With harmonic transition-state theory on optB88-vdW//rev-vdW-DF2, we obtain for the ring-opening step cyclo[CCCH(O)CCHCH]* -> CCHCHCCCHO* on the Mo(111) surface (remark: the same calculation in rev-vdW-DF2 missed its lab check on barriers) a base-10 logarithm of the forward reaction rate constant in s⁻¹ at 200 °C of 10.2, a base-10 logarithm of the forward reaction rate constant in s⁻¹ at 300 °C of 10.7, a base-10 logarithm of the forward reaction rate constant in s⁻¹ at 400 °C of 11.1 and a log10 of the reverse rate constant in s⁻¹ at 300 °C of -0.5.